DFT results

With r²SCAN, we obtain for CeMgGa (P-62m) an optical dielectric constant (real part, 633 nm) of -5.3 and a dielectric loss factor ε″ at 633 nm wavelength of 27. Calculations on Bi2MgS4 (R-3m) with r2SCAN+rVV10 yield a conduction-band density-of-states effective mass of 0.59 m_e, an effective DOS N_c (T = 300 K) of 1.1e+19 cm⁻³, an energy of the next conduction band above the lowest one of 0.39 eV, a hole mass of 0.91 m_e, a m*_DOS,h of 1.0 m_e and an effective valence band density of states (300 K) of 2.5e+19 cm⁻³. Calculations on NaCr3V2Se8 (C2/m) with r²SCAN yield a depth of the other spin channel's band edge below the valence band maximum of 0.28 eV and an E_CBM(opposite spin) − E_CBM of 0.62 eV. With r²SCAN, we obtain for GdPtAs (P63/mmc) a bulk modulus K of 119 GPa. With r2SCAN shifted to the HSE06 gap, we obtain for Fr2RbPbF6 (Fm-3m) a 589 nm absorption coefficient due to k-conserving transitions of 0.00 per μm and an ideal solar cell efficiency η (thickness L = 0.5 μm, direct absorption) of 4.3 %. With r²SCAN, we obtain for KSrVO4 (P212121) a bulk modulus K of 64 GPa. With HSE, we obtain for SrFeHf2N4 (Cmcm) a theoretical VBM–CBM gap of 0.50 eV. Calculations on Ag4AuZn10 (C2/m) with r²SCAN yield a DOS at E_F with SOC of 0.29 per eV per atom. With HSE, we obtain for NiCoMnS3 (P21/m) a theoretical minimum direct energy gap of 0.98 eV. Calculations on Sr2Au3Zn4Ga (P-4m2) with r²SCAN yield an abs. cross section per particle volume (small sphere in water, 400–700 nm) of 20 μm²/μm³ and an abs. cross section per particle volume (small sphere in water, 700–1350 nm) of 3.9 μm²/μm³. Calculations on Cu5GaSi (Cmcm) with r²SCAN yield a plasma energy of 5.73 eV, a root-mean-square Fermi velocity of 7.90 ×10⁵ m/s, a product of electrical resistivity ρ and carrier mean free path λ of 12.6 ×10⁻¹⁶ Ω m², a minimum unscreened plasma frequency of 5.26 eV, a plasma frequency along the direction where it is highest of 5.98 eV and a resistivity scaling figure of merit ρλ for the best axis of 11.5 ×10⁻¹⁶ Ω m². With r2SCAN+U+rVV10, we obtain for Cs3TlV2Cl9 (C2/m) a mean atomic volume of 28.8 Å³ per atom.